Cs2K4Pd3C6 in C2221, temperature: 200 / r²SCAN / lattice thermal conductivity along c at 200 K by the Boltzmann equation in r2SCAN 0.55 W/(m K)